Within r2SCAN on r2SCAN+rVV10 geometries, a surface Mg atom (bonded to 5 O, and to O of the adsorbate; 0.1 Å above the adsorbate-free surface's top heavy atom; one of 2 alike) beside reacted acetylacetone (enol) (split into C5H7O2 (on Mg) and H (on O)) on bare MgO(100) (coverage 0.71 per nm²) (remark: other products may be lower) is found to have an initial-state Bader charge of Mg (no core hole) of 1.69 e and a Bader charge of Mg with the core hole (hole charge included) of 2.30 e.